Q: What does r²SCAN+rVV10 give for the band of the skeletal bend at Al bonded to C and three O (mixed with the rock of CH3 bonded to C; one mode per cell) at the reacting site after the step O-SiMe3* + [AlMe2(OiPr)]2 → O-Al2Me3(OiPr)2* + SiMe4 (earlier: SiMe3(NMe2) binds at O-H and loses NMe2 as HNMe2) on α-cristobalite SiO2(101) with 4.9 single silanols per nm² (1.6 nm² cell) (remark: such values missed their lab check in r2SCAN+rVV10; the product may have lower forms; less sure, as it couples to atoms that were held)?
A: The harmonic frequency ω is 340 cm-1 and the ω_harm (D in place of H) is 293 cm-1.